DFT results

- V_Ga near the Al2O3/In0.5Ga0.5As(110) interface, interface 1 (Al2O3 on the upper (110) face of In0.5Ga0.5As), 1.0 Å into In0.5Ga0.5As, bonded to 3 As + 1 O: HISS (remark: one site in one model; a metastable level in HSE06; includes a wider rearrangement of the stack; not converged with the cell's size; the same calculation in HSE06 missed its lab check) Et − Ev (0/-1), In0.5Ga0.5As 0.11 eV